DFT results

| Compound | Method | Result |
|---|---|---|
| surface of H3C–Si–CH2–Si(O)(O)–NH2 dimers subjected to a strain of −1% | PBE | steric and strain contribution to the energy 1.52 eV per dimer; ionization energy E_I 3.74 eV |
| H3CO–Si(CH2)–O–Si(O)(O)–F dimer under +2% strain | PBE | steric and strain contribution to the energy 1.13 eV per dimer; ionization energy E_I 4.27 eV |
| H3CO–Si–CH2–Si–NH2 dimers at +1% strain | PBE | steric and strain contribution to the energy 0.48 eV per dimer; ionization energy E_I 3.50 eV |
| F-Si(CH2)-NH-Si-Cl surface dimer at ε = +1.5% | PBE | steric and strain contribution to the energy 1.09 eV per dimer; ionization energy E_I 5.34 eV |
| H–Si–S–Si–SH dimers at +1% strain | PBE | steric and strain contribution to the energy 0.25 eV per dimer; ionization energy E_I 5.07 eV |
| +1% strained surface with F-Si(O)(O)-S-Si(O)-CH3 dimers | PBE | steric and strain contribution to the energy 1.85 eV per dimer; ionization energy E_I 5.15 eV |
| Si(NH)–S–Si dimer terminated by HO (left) and OH (right) under +0.5% strain | PBE | steric and strain contribution to the energy 0.84 eV per dimer |
| surface of H3CO–Si(O)(O)–Si–PH2 dimers at a strain of −0.5% | PBE | steric and strain contribution to the energy 0.69 eV per dimer; ionization energy E_I 4.22 eV |
| H2N–Si–CH2–Si(NH)(O)–H dimers at −1% strain | PBE | steric and strain contribution to the energy 1.70 eV per dimer; ionization energy E_I 3.53 eV |
| HO–Si(O)–Si(O)–SH dimer on a surface strained by +0.5% | PBE | steric and strain contribution to the energy 1.69 eV per dimer; ionization energy E_I 5.03 eV |
| H3CO-Si(O)(O)-CH2-Si-H dimer structure (ε = +1.5%) | PBE | steric and strain contribution to the energy 0.42 eV per dimer; ionization energy E_I 3.55 eV |
| Si–O–Si(CH2) dimer terminated by H3CO on the left and NH2 on the right | PBE | steric and strain contribution to the energy 1.04 eV per dimer |
| H–Si(NH)–O–Si(O)–OH dimers at +2% strain | PBE | steric and strain contribution to the energy 1.13 eV per dimer; ionization energy E_I 4.12 eV |
| H–Si–Si(CH2)(O)–OCH3 dimers at −0.5% strain | PBE | steric and strain contribution to the energy 1.86 eV per dimer; ionization energy E_I 3.42 eV |
| CH2-bridged Si dimer with Cl on the left atom and CH3 on the right at +1.5% applied strain | PBE | steric and strain contribution to the energy 0.97 eV per dimer; ionization energy E_I 4.58 eV |
| H3C–Si–NH–Si–Br dimers at +0.5% strain | PBE | steric and strain contribution to the energy 0.75 eV per dimer; ionization energy E_I 4.53 eV |
| surface of HO–Si–NH–Si(O)–OCH3 dimers subjected to a strain of +2% | PBE | steric and strain contribution to the energy 0.24 eV per dimer; ionization energy E_I 3.71 eV |
| surface of H–Si–NH–Si(O)(O)–PH2 dimers strained by −1% | PBE | steric and strain contribution to the energy 0.79 eV per dimer; ionization energy E_I 4.19 eV |
| Cl-Si(O)(O)-Si-OH dimer (applied strain: +0.5%) | PBE | steric and strain contribution to the energy 0.88 eV per dimer; ionization energy E_I 5.05 eV |
| Si–O–Si(NH) dimer terminated by H2N on the left and NH2 on the right | PBE | steric and strain contribution to the energy 0.71 eV per dimer; ionization energy E_I 4.07 eV |
| HO–Si(O)(O)–Si–CH3 dimers | PBE | steric and strain contribution to the energy 0.58 eV per dimer; ionization energy E_I 4.25 eV |
| F–Si–O–Si(NH)(O)–OCH3 dimer structure | PBE | steric and strain contribution to the energy 0.85 eV per dimer; ionization energy E_I 4.10 eV |
| NH-bridged silicon dimer with NC (left) and F (right) terminations at +1.5% strain | PBE | steric and strain contribution to the energy 0.22 eV per dimer |
| H3CO–Si(O)–O–Si–SH dimers at +1% strain | PBE | steric and strain contribution to the energy 0.48 eV per dimer |